Computed values

| formula | space group | system | functional | remark | shortest Se–Si distance around Se (×3) [angstrom] | harmonic selenium–silicon stretch constant for the 3 closest silicon atoms [eV/Å²] | interatomic distance r(Se–Si) to the 4th closest Si atom [angstrom] | bond-stretching force constant k between Se and its 4th closest Si atom [eV/Å²] |
|---|---|---|---|---|---|---|---|---|
| zinc blende GeSi | F-43m, cubic | Se-on-Ge substitution, ordered approximant, q = +1 defect with 1 unpaired e⁻ | PBEsol | from a small supercell, whose images affect the defect strongly | 2.53 | 2.1 | 2.56 | 2.6 |